First-principles data

When the fcc Cu Σ11 (113)[11̄0] symmetric tilt GB with Si at the boundary (substitutional at Cu site, 3.14 solute atoms/nm²) is calculated with LAK + Landauer transport (remark: the same calculation in r2SCAN missed its lab check on pure metals' clean boundaries; may not be converged), the Δγ_GB (specific resistance change from the clean GB) is 0.148 fΩ m², the area-specific resistance is 0.215 fΩ m², the average electron reflection coefficient is 19.5 % and the Landauer conductance per unit area is 0.9108 ×10¹⁵ S/m².

When interstitial O at the Σ7 (321)[-111] symmetric tilt grain boundary in CsCl-type NiAl (3.26 solute atoms/nm²) is calculated with PBEsol + Landauer transport (remark: the same calculation in r2SCAN missed its lab check on pure metals' clean boundaries; the solute changed the boundary's structure; may not be converged), the Δγ_GB (specific resistance change from the clean GB) is 0.192 fΩ m², the area-specific resistance is 0.901 fΩ m², the average electron reflection coefficient is 48.6 % and the Landauer conductance per unit area is 0.5395 ×10¹⁵ S/m².

We ran LAK + Landauer transport on S substituting for Ni at the (011) twin boundary in MnP-type NiSi (1.51 solute atoms per nm²) (remark: the same calculation in r2SCAN missed its lab check on pure metals' clean boundaries; may not be converged) and found that its Δγ_GB (specific resistance change from the clean GB) is 0.35 fΩ m², its area-specific resistance is 2.23 fΩ m², its average electron reflection coefficient is 55.5 % and its Landauer conductance per unit area is 0.2485 ×10¹⁵ S/m².

We ran PBEsol + spin-orbit coupling + Landauer transport on O at the Σ11 (113)[1-10] symmetric tilt grain boundary in fcc Ir (substituting for Ir, 2.72 solute atoms per nm²) (remark: the same calculation in r2SCAN missed its lab check on pure metals' clean boundaries; may not be converged) and found that its Δγ_GB (specific resistance change from the clean GB) is 0.163 fΩ m², its area-specific resistance is 0.495 fΩ m², its average electron reflection coefficient is 48.9 % and its Landauer conductance per unit area is 0.9883 ×10¹⁵ S/m².

We ran PBEsol + Landauer transport on the hcp Ru (112̄3)[11̄00] symmetrical tilt grain boundary containing Cu (substitutional at Ru site, 1.21 solute atoms/nm²) (remark: the same calculation in r2SCAN missed its lab check on pure metals' clean boundaries; may not be converged) and found that its Δγ_GB (specific resistance change from the clean GB) is 0 fΩ m², its area-specific resistance is 0.647 fΩ m², its average electron reflection coefficient is 52.8 % and its Landauer conductance per unit area is 0.8161 ×10¹⁵ S/m².

We ran r2SCAN + Landauer transport on C at the Σ3 (111)[11̄0] symmetric tilt grain boundary in bcc Mo (interstitial site, solute coverage 5.82 atoms/nm²) (remark: this method missed its lab check on pure metals' clean boundaries; may not be converged) and found that its Δγ_GB (specific resistance change from the clean GB) is 0.329 fΩ m², its area-specific resistance is 1.12 fΩ m², its average electron reflection coefficient is 57.5 % and its Landauer conductance per unit area is 0.5150 ×10¹⁵ S/m².

We ran r2SCAN + Landauer transport on C_i at the 52.2° Σ75 (3 4̄ 0)/(2 1̄1 10) asymmetric GB in RuAl (CsCl type) (site 16 of 125, sorted from most to least stable with an ML potential, 0.75 solute atoms nm⁻²) (remark: this method missed its lab check on pure metals' clean boundaries) and found that its Δγ_GB (specific resistance change from the clean GB) is 0.171 fΩ m², its area-specific resistance is 1.51 fΩ m², its average electron reflection coefficient, incident from the (3 4̄ 0) grain is 67.2 %, its average electron reflection coefficient, incident from the (2 1̄1 10) grain is 67.3 % and its Landauer conductance per unit area is 0.4452 ×10¹⁵ S/m².

When Si substituting for Cu at the (211) twin boundary in θ-CuAl2 (2.71 solute atoms/nm²) is calculated with PBEsol + Landauer transport (remark: the same calculation in r2SCAN missed its lab check on pure metals' clean boundaries; may include another fault beside the boundary; may not be converged), the Δγ_GB (specific resistance change from the clean GB) is 0.1 fΩ m², the area-specific resistance is 0.967 fΩ m², the average electron reflection coefficient is 48.8 % and the Landauer conductance per unit area is 0.5049 ×10¹⁵ S/m².

When P at the Σ11 (113)[1-10] symmetric tilt grain boundary in fcc Rh (interstitial, 2.78 solute atoms per nm²) is calculated with PBEsol + Landauer transport (remark: the same calculation in r2SCAN missed its lab check on pure metals' clean boundaries; may not be converged), the Δγ_GB (specific resistance change from the clean GB) is 0.090 fΩ m², the area-specific resistance is 0.291 fΩ m², the average electron reflection coefficient is 40.6 % and the Landauer conductance per unit area is 1.394 ×10¹⁵ S/m².

We ran r2SCAN + Landauer transport on Ag_Al substitution at the Σ5 (210)[001] STGB in Cu3Au-type Al₃Sc (0.89 solute atoms/nm²) (remark: this method missed its lab check on pure metals' clean boundaries; may not be converged) and found that its Δγ_GB (specific resistance change from the clean GB) is 0.32 fΩ m², its area-specific resistance is 1.86 fΩ m², its average electron reflection coefficient is 51.7 % and its Landauer conductance per unit area is 0.2783 ×10¹⁵ S/m².

We ran LAK + Landauer transport on W substituting for Si at the (011) twin boundary in C54 TiSi2 (3.53 solute atoms per nm², with a the shortest axis and c the longest) (remark: the same calculation in r2SCAN missed its lab check on pure metals' clean boundaries; may not be converged) and found that its Δγ_GB (specific resistance change from the clean GB) is 0.817 fΩ m², its area-specific resistance is 1.63 fΩ m², its average electron reflection coefficient is 50.1 % and its Landauer conductance per unit area is 0.3071 ×10¹⁵ S/m².

We ran PBEsol + Landauer transport on interstitial O at the Σ11 (113)[1-10] symmetric tilt grain boundary in fluorite CoSi2 (1.07 solute atoms per nm²) (remark: the same calculation in r2SCAN missed its lab check on pure metals' clean boundaries; may not be converged) and found that its Δγ_GB (specific resistance change from the clean GB) is 0.14 fΩ m², its area-specific resistance is 2.01 fΩ m², its average electron reflection coefficient is 62.0 % and its Landauer conductance per unit area is 0.3080 ×10¹⁵ S/m².

We ran r2SCAN + Landauer transport on O at the grain boundary of a Σ7 (321)[1̄11] symmetric tilt bicrystal of bcc W (interstitial site, solute coverage 5.32 atoms/nm²) (remark: this method missed its lab check on pure metals' clean boundaries; the solute changed the boundary's structure; may not be converged) and found that its Δγ_GB (specific resistance change from the clean GB) is 0.67 fΩ m², its area-specific resistance is 1.84 fΩ m², its average electron reflection coefficient is 60.5 % and its Landauer conductance per unit area is 0.3286 ×10¹⁵ S/m².